[PBE0-D3(BJ)/SMD//B3LYP-D4] H3PO4-assisted hydrolysis of the Si–N bond in the silicon nitride cluster model Si(NH2)3-NHSiF3 in aqueous solution, microsolvated by 3 extra waters, 1 mol/L etchant, associative route (remark: this method missed its lab check): ΔG of the fifth intermediate (adduct) vs. separated reactants at 25 °C = -10.2 kJ mol⁻¹, Gibbs free energy of TS6 (Si-N bond cleavage) relative to the separated reactants at 25 °C = 3.0 kJ mol⁻¹, G_rel of the product complex (25 °C, reference: infinitely separated reactants) = -87.1 kJ mol⁻¹